Q: What does r2SCAN give for Pb6MoW3O18 (space group R3)?
A: The cell volume per atom is 15 A^3/atom.